DFT results

compound; symmetry; method; remark; E_mix (ref. Na₂SnO₃ and Li₂SnO₃, both C2/c) [meV atom⁻¹]
sodium lithium tin oxide NaLi₃Sn₂O₆; P1; HISS; doubtful: it includes the strain energy of another functional's geometry; 20.65
sodium lithium tin oxide NaLiSnO₃; C2; MS0; doubtful: it includes the strain energy of another functional's geometry; 45.58